Computed values

* oxygen interstitial in a-InGaZnO₄, at a site where it rests at charge 0 as a peroxide ion, with O bonded to Ga at 1.86 Å, Ga at 2.25 Å, and O bonded to Zn at 1.92 Å: HSE06 (relaxed in HSE06) (remark: a learned potential made the glass; not checked against measurements, and a related check on crystals missed; the RPA puts such levels lower in energy; one site in one model; includes a lasting rearrangement of the glass) transition level below conduction band (0/-2) 1.31 eV